## amorphous Fe71B22Mo7
DFT-r2SCAN results
remark: a learned potential made the glass
Young's modulus of elasticity: 175.559 GPa

## TiF4 (space group Pnma), Nb on Ti's site, site 4c at 0.07 0.25 0.14
r2SCAN+rVV10 with HSE06 band edges results
remark: further charges may be stable
charge-state transition level (+1/0) under the CBM: 0.99 eV

## orthorhombic Sr2NpTe4 (space group Pbam)
r2SCAN+rVV10 results
barycentre of the filled part of the Te 5p band referenced to the valence band edge E_v: -1.40 eV

## BaPt3Au2 (space group P6/mmm)
DFT-r2SCAN results
principal EFG component V_zz at the Pt site: 21.2 ×10²¹ V/m²
η of the EFG at Pt: 0.78

## monoclinic AuBS2 (space group C2/c)
r2SCAN+rVV10 results
highest zero-field quadrupole resonance frequency of the B nuclei: 0.101 MHz

## TiGeO4 (space group Cmmm), Sb on Ge's site
DD-RSH-CAM results
remark: further charges may be stable
charge-state transition level (+1/0) under the CBM: 0.19 eV

## hexagonal RbCr3S3 (space group P6_3/m)
r2SCAN + spin-orbit coupling results
orbital magnetic moment of chromium with spins along c: -0.012 μ_B
orbital moment μ_L of Cr for spins parallel to the a axis: -0.010 μ_B

## cubic Hf3GeO8 (space group P-43m), point defect Hf_Ge, Δμ at the growth limit of lowest defect ΔH_f
r2SCAN with HSE06 band edges results
remark: further charges may be stable
ΔH_f (E_F = E_VBM + E_g/2): 0.77 eV

## Sr2Hf3O8 (space group C2/m), Sr on Hf's site, site 4h at 0 0.26 0.5, in the growth that favours it most
r2SCAN with HSE06 band edges results
formation energy at the VBM for charge state -1: 5.45 eV
formation energy at the VBM for charge state -2: 7.13 eV

## AuSn2SeS3 (space group R-3m), 197Au Mössbauer spectrum
r2SCAN+rVV10 results
quadrupolar splitting for Au: 4.48 mm/s
principal EFG component V_zz at the Au site: 42.2 ×10²¹ V/m²
η of the EFG at Au: 0.00

## monoclinic Rb2Hg2PdBr8 (space group C2/m)
r2SCAN+rVV10 results
principal EFG component V_zz at the Hg site: -46.9 ×10²¹ V/m²
η of the EFG at Hg: 0.30

## orthorhombic CaIrInSn (space group Cmc2_1)
DFT-r2SCAN results
principal EFG component V_zz at the Ir site: -7.29 ×10²¹ V/m²
η of the EFG at Ir: 0.79

## kesterite copper zinc silicon selenide
GW (G0W0 from r2SCAN) results
computed band gap E_g: 2.0 eV
observed: Cu2ZnSiSe4 (orthorhombic, wurtzite-derived, Pmn21): band gap = 2.2 eV

## orthorhombic CsHgSbTe3 (space group Cmc2_1)
r2SCAN+rVV10 results
principal EFG component V_zz at the Hg site: -12.8 ×10²¹ V/m²
η of the EFG at Hg: 0.53

## SmVO3 (space group P21/c)
r2SCAN+U results
maximum atomic-sphere spin moment excluding 4f moments: 1.48 μ_B
average spin splitting in the highest 1 eV of occupied states: 0.013 eV
avg. spin splitting (CBM to CBM + 1 eV): 0.016 eV
energy by which the best altermagnetic configuration is favored over the best non-altermagnetic one: 5.2 meV per magnetic atom

## chalcopyrite CuAlSe2 (space group I-42d)
DFT-r2SCAN results
remark: signs depend on the cell's orientation
r41 (electronic contribution): -0.16 pm/V
r63 (electronic contribution): -0.16 pm/V